Simulation summary

DFT (PBE) gives α-quartz SiO2 [P3221] a theoretical band gap of 5.82 eV. Experimentally, SiO2 (P3221) has a band gap of 9.0 eV (quartz, approximate). DFT (PBEsol) gives In2TeP [Imma] a theoretical band gap of 0.00 eV. r²SCAN+rVV10+SOC gives V6BC3 [Amm2] a theoretical band gap of 0.00 eV. HSE06@PBE gives SnPbS2 [P3m1] a theoretical band gap of 1.17 eV. When SnPbS2 (Pnma) is measured, the optical gap is 1.05 eV. PBE0 predicts that GaIn2Cu3Se6 [P-4m2] (+1% biaxial strain parallel to (001), zero out-of-plane strain) has a theoretical band gap of 1.36 eV. HSE06@PBE predicts that AlGaBN3 [P3m1] (at 4.5 GPa) has a theoretical band gap of 4.74 eV. LAK gives Pb2SrTeO6 [Fm-3m] a theoretical band gap of 2.69 eV. GLLB-SC gives ordered GaSe0.75S0.25 [P3m1] a theoretical band gap of 1.71 eV. DFT (PBE) gives a sheet of CdInAlS4 a theoretical band gap of 0.97 eV. r²SCANh+D4 predicts that La2O3 (lanthana) [P6/mmm] (initial symmetry P-62m) has a theoretical band gap of 2.68 eV. In the lab, La2O3 (P-3m1) shows a band gap of 5.5 eV. AM05 predicts that Ag2FBr [Amm2] (at 12 GPa) has a theoretical band gap of 0.00 eV. DFT (PBE) gives ZrNbN2 [P4/mmm] (-2% uniaxial strain along [110]) a theoretical band gap of 0.00 eV. HSE03 gives Sn2TiZrS8 [C2/m] a theoretical band gap of 0.81 eV. HSE06@PBE gives a sheet of YOCl a theoretical band gap of 6.71 eV. HSE06@PBE predicts that K2NaAlF6 [Fm-3m] (+3% biaxial strain in the (110) plane, other dimensions held) has a theoretical band gap of 9.00 eV. GW (G₀W₀@PBE) predicts that zinc-blende Si0.5Ge0.5 has a theoretical band gap of 1.02 eV. As measured, Si0.5Ge0.5 (alloy, amorphous) has an optical gap of 1.45 eV (film, hydrogenated a-Si,Ge:H, about 50 at.% Ge, glow discharge, Tauc plot).